Computed values

With r2SCAN meta-GGA, we obtain for ScOF [Fddd] an enthalpy of formation of -4.0 eV per atom. With r²SCAN+U, we obtain for Mn3OF5 [P1] a cell volume per atom of 12 A^3/atom.